With HSE06@PBE, we obtain for In2Si2O7 (space group C2/m) a computed energy band gap of 4.70 eV.